{"formula": "a-InGaZnO (In:Ga:Zn = 10:1:1)", "case": "O atom (bonded to 3 In and 1 Zn; 3.21 Å from the defect) at an O vacancy (charge 0; the missing O was bonded to 3 In and 1 Zn; nearest metals In at 2.1 Å, In at 2.1 Å, Zn at 2.6 Å, In at 2.9 Å and Zn at 3.7 Å)", "xc": "LAK on r2SCAN geometries", "remark": "such values missed their lab check; a learned potential made the glass", "C_Q (e²qQ/h) of ¹⁷O [MHz]": 3.12}
{"formula": "monoclinic HfO2", "sg": "P21/c", "case": "La on Hf's site next to Nb on Hf's site, in its lowest form at each charge", "xc": "HSE06 hybrid DFT", "remark": "the supercell may bias an open shell's anisotropy; its two charges lie on unlike sites or axes; it may have changed its form; not checked against measurements", "thermodynamic transition level ε(0/-1) relative to the valence band maximum under -2% biaxial strain in the (001) plane [eV]": 4.218}
{"formula": "4H-SiC", "sg": "No. 186", "case": "vanadium substitutional on silicon complexed with the fluorine interstitial, ground-state structure at each charge state q", "xc": "r2SCAN meta-GGA", "remark": "not checked against measurements", "trace of the relaxation volume tensor for q = -1, EF at the VBM [Å³]": 12.5, "Ω_rel for q = -1 with EF at the conduction-band minimum [Å³]": 12.1, "strain derivative of the defect formation energy, dE_f/dε, for biaxial tension in the (001) plane, q = -1, EF at the VBM [meV/%]": -297, "lowest slope of formation energy vs. tensile strain among defect orientations, uniaxial stress along [100], charge -1, Fermi level at the valence band maximum [meV/%]": -129, "maximum strain derivative of the defect formation energy over orientations, uniaxial tension along [100], charge state -1, Fermi level at the VBM [meV/%]": -98}
{"formula": "OH-terminated amorphous Al2O3 (7.2 OH nm⁻²)", "case": "N atom (bonded to 2 C and W, and to Al of the surface) of intact adsorbed W(NtBu)2(NMe2)2, at a coverage of 0.45/nm²", "xc": "r2SCAN on r2SCAN+rVV10 geometries", "remark": "one small patch, and a learned potential made the glass; the surface is metastable, as it has a lower form; at best metastable, as a reacted form is lower", "ground-state Bader charge of N [e]": -1.36, "net Bader charge of the core-ionized nitrogen atom, core-hole charge included [e]": -1.25, "adsorbate Bader electron gain in the core-hole state (overstates charge transfer)": 0.13}
{"formula": "Sn-doped cubic BN (F-43m) with 1.56% of the B sites substituted (1.3×10²¹ cm⁻³)", "case": "regularly spaced neutral dopants, constrained to the pristine r2SCAN cell, no SO coupling", "xc": "r2SCAN meta-GGA", "remark": "not checked against measurements", "Fermi energy measured from the bottom of the conduction band for rigid filling of the undoped host bands with as many electrons [eV]": 0.480, "electronic density of states at EF from the undoped band structure, rigidly filled with the same number of conduction electrons [per eV per cm³]": 4.4e+21}
{"formula": "single Ag adatom at an A step (with a square microfacet) of Ni(111)", "xc": "transition-state theory on RPBE", "remark": "the same calculation in r2SCAN+rVV10 missed its lab check on barriers; only a scale, as the barrier is under 3 kT", "per-path rate constant for adatom hopping on the terrace at 25 °C [s⁻¹]": 2.1e+11, "per-path rate constant for adatom hopping on the terrace at 100 °C [s⁻¹]": 2.8e+11, "per-path rate constant for adatom hopping on the terrace at 250 °C [s⁻¹]": 4.1e+11, "per-path rate constant for adatom hopping on the terrace at 400 °C [s⁻¹]": 5e+11}
{"formula": "bixbyite Dy2O3", "case": "iron substitutional on dysprosium, at the 8a Wyckoff position with 6 O nearest neighbours, average distance 2.28 Å", "xc": "DD-RSH-CAM", "remark": "this method missed its lab check on levels", "E_ZPL (hole capture, initial charge -1) [eV]": 4.80, "relaxation energy E_rel (hole capture, initial charge -1) [eV]": 1.33, "average phonon energy ⟨ħω⟩ for hole trapping at a defect of charge -1 [meV]": 59, "lower bound to the Huang-Rhys S factor for hole capture at a centre in charge state -1": 22.6, "classical hole capture barrier (q = -1) [eV]": 2.27, "PL peak position for radiative hole capture by the -1 charge state [eV]": 3.47}
{"formula": "Ge–Si bond cleavage in Ge(SiH3)(OH)2-SiH3 (a cluster model of SiGe) by HF in aqueous solution", "case": "no additional explicit waters, 1 M etchant, direct pathway without adduct formation", "xc": "PBE0-D3(BJ)/SMD//B3LYP-D4", "remark": "this method missed its lab check; the change with temperature is unreliable; ωB97M-V's barriers for Ge and SiGe are far above those from measured etch rates", "common logarithm of the transition-state theory (TST) rate per bond per second in 1 molar etchant at 80 °C": -13.4}
{"formula": "amorphous Ni55W45 with one W atom replaced by Zr", "case": "averaged over the different sites", "xc": "r2SCAN meta-GGA", "remark": "a learned potential made the glass", "Bader charge of Zr [e]": 1.47, "Bader region volume of the Zr atom [Å³]": 12.9, "atomic magnetic moment of Zr [μB]": 0, "NN distance around Zr [Å]": 2.53}
{"formula": "Ge(100) 2×1 with both atoms of every dimer bearing one Br", "case": "etch step F(g) → F (on its neighbour Ge), with none of the surface's bonds parted (the first reaction of F• near the Ge-Ge back bond of (*Ge)2GeBr2; once the site has reacted with 1 Br2), 1.28 nm² surface cell", "xc": "r2SCAN+rVV10", "remark": "this method missed its lab check on barriers; a barrierless path may exist; another bond may react more easily; includes the strain of a crowded layer; its electronic state is in doubt; one ligand starts as a bridge to another atom; semilocal DFT tends to lower or remove radicals' barriers; the etchant has already bound at the start; the saddle covers only part of the step; the saddle may be that of another motion", "reverse activation barrier, Ea,rev [eV]": 0.21}
{"formula": "Sn_4 supported on single-layer h-BN", "case": "most favorable adsorption geometry found, cluster unreacted with the surface", "xc": "DFT (PBEsol)", "remark": "the same calculation in r2SCAN+rVV10 missed its lab check", "energy per atom to break the cluster up completely into isolated adatoms on the surface [eV]": 2.09, "E_detach (one atom to an isolated adatom) [eV]": 3.51, "energy cost of dividing into two surface-bound clusters with 2 and 2 atoms [eV]": 4.30}
{"formula": "amorphous In-Ga mixed oxide with a molar In-to-Ga ratio of 2:1", "case": "In atom (bonded to 5 O; 3.34 Å from the defect) at interstitial H (charge -1; as H on metal; nearest metals Ga at 1.7 Å, In at 2.2 Å, In at 2.8 Å, Ga at 2.9 Å and Ga at 3.1 Å)", "xc": "r2SCAN meta-GGA", "remark": "such values missed their lab check, which had only other elements; a learned potential made the glass; the structure isn't a minimum in HSE06; usually not the lowest form at this charge", "¹¹⁵In quadrupolar coupling constant C_Q [MHz]": 185, "ηQ": 0.84}
{"formula": "the reaction HI* → H* + I* on Si-terminated tetragonal WSi2(112) precovered with 6.4 I per nm²", "case": "1.24 nm² cell", "xc": "optB88-vdW//rev-vdW-DF2", "remark": "the same calculation in rev-vdW-DF2 missed its lab check on clean surfaces' barriers; the surface itself rearranges", "ETS − EIS, with the adsorbed reactant as initial state [eV]": 0.62, "Ea,rev (from separately adsorbed products) [eV]": 1.51, "transition-state energy referenced to the vapor-phase reactant [eV]": 0.28, "transition-state destabilization relative to the clean surface, both energies referenced to the gas (positive = less stable) [eV]": 0.61}
{"formula": "the reaction Al(CH3)3* → Al(CH3)2* + CH3* on Al/Ni-terminated NiAl(110) precovered with 3.0 Me-amd per nm²", "case": "1.64 nm² cell, Me-amd: N,N'-dimethylacetamidinate", "xc": "harmonic transition-state theory on r2SCAN+rVV10//rev-vdW-DF2", "remark": "the same calculation in rev-vdW-DF2 missed its lab check on clean surfaces' barriers; the saddle has no imaginary mode on a rigid slab", "lg(k_fwd/s⁻¹) at 200 °C": 0.5, "lg(k_fwd/s⁻¹) at 300 °C": 1.9, "lg(k_fwd/s⁻¹) at 400 °C": 2.9, "log₁₀(k_−1/s⁻¹), reverse step, per site with θ = 1 for each reacting adsorbate, T = 300 °C": 1.6, "log10 of the reactive sticking coefficient at 300 °C, neglecting site blocking by the layer": -10.5}
{"formula": "gas-phase dissociation W(CO)4(NMe3) → W(CO)3(NMe3) + CO", "xc": "PBE0-D3(BJ)//ωB97X-D3(BJ)", "remark": "not checked against measurements", "bond dissociation energy at 0 K [eV]": 1.93}
{"formula": "Mg interface diffusion at the Rh(111) ∥ α-Al2O3(0001) CSL interface (Al-terminated)", "case": "periodic interface cell with 3:1 surface cells, 30° between the lattices, Al2O3 strain -2.2% × -2.2%", "xc": "DFT (PBEsol)", "remark": "the same calculation in r2SCAN missed its lab check; an idealized interface; the cell's two interfaces act on each other across the thin layer", "energy difference between substitutional Mg and the most stable state of Mg there [eV]": 0.00, "substitutional magnesium–rhodium vacancy pair energy relative to the most stable magnesium state there [eV]": 0.02, "E(Mg interstitial or interstitialcy) − E(most stable Mg state there) [eV]": 1.20}